DFT results

We ran r²SCAN+SOC on S substituting for Se (6-fold site) in Bi3Se4 (R-3m) (1 in 16) (remark: doubtful: it includes the strain energy of another functional's geometry) and found that its energy of substitution is 0.07 eV.